Calculated properties

| Crystal | Symmetry | Functional | Calculated E_g^dir [eV] |
|---|---|---|---|
| rhombohedral ordered In₀.₇₅Al₀.₂₅N | R3m | HSE06 | 1.133 |
| rhombohedral Ga₂Al₅Sb₇ | R3m | HSE06 | 1.308 |